Simulation summary

interstitial H in amorphous In-Ga-Zn oxide (In:Ga:Zn = 5:1:3), 168-atom sample no. 2 | HSE06 + transition-state theory with r²SCAN prefactors (remark: a learned potential made the glass; the activation energy is too high, to judge by measurements) | log10 D_0 (cm²/s), q = +1, 100–400 °C: -0.6
H_i in a-In-Zn-O (In:Zn = 5:1), 174-atom sample no. 4 | HISS + transition-state theory with r²SCAN prefactors (remark: a learned potential made the glass; the activation energy is too high, to judge by measurements) | log10 D_0 (cm²/s), q = +1, 100–400 °C: -0.5
H at an interstitial site in a-InGaZnO4, 168-atom sample no. 8 | r²SCAN + transition-state theory (remark: a learned potential made the glass; the activation energy is too high, to judge by measurements; corrected for the glass's own relaxation) | log10 D_0 (cm²/s), q = +1, 100–400 °C: -2.2
H_i in a-In-Zn-O (In:Zn = 2:1), 168-atom sample no. 5 | r²SCAN + transition-state theory (remark: a learned potential made the glass; the activation energy is too high, to judge by measurements) | log10 D_0 (cm²/s), q = +1, 100–400 °C: -1.1
H_i in a-Ga-Zn-O (Ga:Zn = 1:5), 150-atom sample no. 5 | HISS + transition-state theory with r²SCAN prefactors (remark: a learned potential made the glass; the activation energy is too high, to judge by measurements) | log10 D_0 (cm²/s), q = +1, 100–400 °C: -0.3
H_i in a-In-Ga-Zn-O (In:Ga:Zn = 10:1:1), 177-atom sample no. 1 | r²SCAN + transition-state theory (remark: a learned potential made the glass; the activation energy is too high, to judge by measurements) | log10 D_0 (cm²/s), q = +1, 100–400 °C: -0.7
vacant O site in amorphous In–Ga oxide (In:Ga = 1:1), 180-atom sample no. 8 | HSE06 (relaxed in HSE06) + transition-state theory with r²SCAN prefactors (remark: a learned potential made the glass; not checked against measurements) | log10 D_0 (cm²/s), q = +2, 100–400 °C: -1.1
H_i in a-In-Ga-O (In:Ga = 1:2), 180-atom sample no. 8 | HSE06 (relaxed in HSE06) + transition-state theory with r²SCAN prefactors (remark: a learned potential made the glass; the activation energy is too high, to judge by measurements) | log10 D_0 (cm²/s), q = +1, 100–400 °C: -0.9